Simulation summary

Formula & Case & Theory & Remark & Result \\
\hline
face-centred cubic Rh(111) / Si / face-centred cubic Rh(111) stack with Si at 12.4 × 10¹⁴ cm⁻² & listed from the bottom up, close-packed rows parallel, the two leads twinned & DFT (r2SCAN) & an idealized interface; a lower structure may exist & mean Bader charge of the interlayer's Si atoms 1.18 e; shortest Si-Rh distance 2.29 Å \\
Ru(hcp)(0001) / a-W5Si3, about 10 Å, melt-quenched / Ru(hcp)(0001) & best of 3 small samples by total energy, bottom/middle/top order, close-packed rows ∥ close-packed rows & DFT (r2SCAN) & a learned potential made the glass & mean Bader charge of the interlayer's Si atoms -0.06 e; mean Bader charge of the interlayer's W atoms 0.22 e \\
the bcc Mo(110) / 3.6 Si atoms per nm² / bcc Mo(110) junction & listed from the bottom up, close-packed rows parallel & DFT (r2SCAN) & an idealized interface & mean Bader charge of the interlayer's Si atoms -0.56 e; shortest Si-Mo distance 2.71 Å \\